DFT results

| Formula | Symmetry | Method | Calculated band gap [eV] |
|---|---|---|---|
| HfTaV4 | R-3m | DFT-PBEsol | 0.0 |
| GeSi5C6 | P3m1 | DFT (LDA) | 1.7 |